Calculated properties

Calculations on Sr2FeSnO5 (space group Ima2) with r2SCAN+U yield a volume per atom of 15 A^3/atom.
With r2SCAN+U, we obtain for Ac2NiO4 (space group I4/mmm) a calculated Eg^dir of 2.61 eV.